DFT results

Formula; Space group; Method; Resistivity times mean free path along worst axis [×10⁻¹⁶ Ω m²]
CdBi2; I4122; r²SCAN+rVV10; 266